According to SCAN, CuAgB₂F₁₀ (P4) has a magnetic moment of 0.07 μB per atom.

At the HSE12s level, a (110)-oriented Mn₂Ta₂O₇ surface (C2/m) (10.5 Å thick) (remark: not the ground state) shows a magnetic moment of 0.91 μB per atom.